Task: estimate the DFT-PBEsol result for a sheet of HfSeH₂ (R3̄m, No. 166) (1 monolayer).
Answer: electron affinity (EA) 4.7 eV

Q: What does WC give for the (110) surface of Co3Al (Fm-3m) (5.9 Å film)?
A: The density of states within about 0.2 eV of the Fermi energy is 1.294 states/eV per atom, the spin polarization P close to the Fermi level is -65.86 % and the maximum local spin moment is 1.761 μB.

Task: estimate the DFT (r2SCAN) result for the (100) surface of PtPdZn4 (C2/m) (8.1 Å film).
Answer: density of states within about 0.2 eV of the Fermi energy 0.302 states/eV per atom

Q: What does rev-vdW-DF2 give for the point defect Cu_Au in SrAu₃Ag₂ intermetallic (P6/mmm, No. 191) (substitution level 1/18)?
A: The density of states within about 0.4 eV of the Fermi energy is 0.384 states/eV per atom.